Calculations on Ga4AsPSb2 [Pm] with DFT (PBE) (remark: without LO-TO splitting) yield a top optical phonon of 324 cm-1. Calculations on a nanosheet of titanium tribromide (fixed TiCl3 cell) with r2SCAN meta-GGA yield a mean distance to the nearest neighbour of 2.559 Å, a height between the outermost atoms of 3.059 Å and a mean distance from the Br site to its 2 nearest neighbours of 2.559 Å. With HSE06@PBE, we obtain for HfZr2O6 [I4/mmm] (under 3 GPa pressure) a computed band gap of 5.40 eV. When ZnS (F-43m) is measured, the bulk modulus is 77.1 GPa (sphalerite, 298 K, adiabatic). With DFT (PBEsol), we obtain for zinc-blende ZnS a bulk modulus of 77 GPa. Calculations on TiTa3Nb2C3 [Cm] with SCAN yield a density of states within about 0.2 eV of the Fermi level of 0.374 states/eV per atom. Calculations on Cs4TlVP4 [I222] with DFT (PBE) yield a volume of 36.5 Å³/atom. With r2SCAN meta-GGA, we obtain for La2Au2GeIn [P3m1] (under uniaxial strain of +3% in the [1-100] direction) a density of states within about 0.2 eV of the Fermi level of 0.549 states/eV per atom, an energy relative to the unstrained cell of 4.309 meV/atom and a uniaxial stress, positive in tension of 1.753 GPa. Calculations on MnBi2S4 [R-3m] with r2SCAN0 yield a largest spin moment on one atom of 4.551 μB. With PET-MAD-S 1.6 (machine-learned potential), we obtain for Na3Cl2I [P-3m1] an elastic constant C44 of 17.16 GPa. Calculations on CdHgPCl [P3m1] with HSE06 hybrid DFT yield a computed band gap of 0.16 eV. With r2SCAN meta-GGA, we obtain for Sc5GaN6 [P-6m2] a volume of 13.0 Å³/atom. With HSE06@PBE, we obtain for Na2HCl [R-3m] (+1% biaxial strain in (10-10), no Poisson relaxation) a computed band gap of 4.93 eV. Calculations on a nanosheet of Sn2Se3Te with DFT-LDA yield a density of states within about 0.2 eV of the Fermi level of 0.232 states/eV per atom. With DFT (PBEsol), we obtain for MgFeF4 [Cmmm] (-2.25% axial strain along [001] at fixed cross-section) (remark: doubtful) a lowest optical phonon at the zone centre (negative if imaginary) of -58.44 cm⁻¹. With WC, we obtain for YScInN3 [Cmcm] (remark: doubtful: it includes the strain energy of another functional's geometry) an energy relative to the I4mm order of 8.311 meV/atom. With DFT (PBEsol), we obtain for NbSiC2 [P3m1] an elastic Debye temperature of 609.0 K.